DFT results

Calculations on P at the C position (PC) in B4C (space group Cm) (at the 2a Wyckoff position with 6 B nearest neighbours, average distance 1.74 Å) with DD-RSH-CAM (remark: this method missed its lab check) yield a maximum stable charge state of 1 e. Calculations on F at the O position (FO) in rock-salt MgO with DD-RSH-CAM (remark: a further charge may be stable; this method missed its lab check) yield a maximum stable charge state of 1 e and a minimum stable charge state of -1 e. Calculations on Ca at the In position (CaIn) in zinc-blende InP (space group F-43m) with r²SCAN+rVV10 with HSE06 band edges (remark: this method missed its lab check) yield a maximum stable charge state of 0.00 e and a minimum stable charge state of -1 e. With r²SCAN with HSE06 band edges, we obtain for Al in an interstitial position (Al(i)) in ZnInGaO4 (space group R3m) (remark: a lower state may be missing; the guest may have taken a host atom's site; a further charge may be stable) a maximum stable charge state of 3 e. Calculations on Ag at the Hf position (AgHf) in baddeleyite-type HfO2 with r²SCAN with HSE06 band edges yield a maximum stable charge state of 1 e and a minimum stable charge state of -3 e. With HSE06 hybrid DFT, we obtain for Cu at the Zr position (CuZr) in ZrO2 (space group Pca21) (remark: the carriers may be the host's own; a charge may not be stable; this method missed its lab check) a maximum stable charge state of 4 e. With r²SCAN with HSE06 band edges, we obtain for Ar in an interstitial position (Ar(i)) in α-Si3N4 (space group P31c) (remark: the carriers may be the host's own; a lower state may be missing) a maximum stable charge state of 0.00 e. Calculations on the Ge adatom defect in free-standing monolayer MoS2 (2H phase) with dielectric-dependent range-separated hybrid r²SCAN yield a highest stable charge state of 2 e and a lowest stable charge state of 0.00 e. Calculations on the Co adatom defect in free-standing monolayer MoTe2 (2H phase) with HSE06 hybrid DFT (remark: a charge is only barely stable) yield a highest stable charge state of 1 e and a lowest stable charge state of -1 e. Calculations on Ni on In's site in zinc-blende InAs (space group F-43m) with DD-RSH-CAM (remark: a further charge may be stable; this method missed its lab check) yield a maximum stable charge state of 0.00 e and a minimum stable charge state of -1 e. With HSE06 hybrid DFT, we obtain for Hf at the In position (HfIn) in bixbyite In2O3 (space group Ia-3) (at the 24d position, 6 × O at ⟨d⟩ = 2.19 Å) (remark: a further charge may be stable; this method missed its lab check) a maximum stable charge state of 1 e and a minimum stable charge state of 0.00 e. Calculations on Sr at the Ga position (SrGa) in monoclinic Ga2O3 (Wyckoff position 4i, 6-fold coordinated by O, average bond length 2.00 Å) with DD-RSH-CAM (remark: a lower state may be missing; the carriers may be the host's own; a charge may not be stable; a further charge may be stable; this method missed its lab check) yield a maximum stable charge state of 1 e.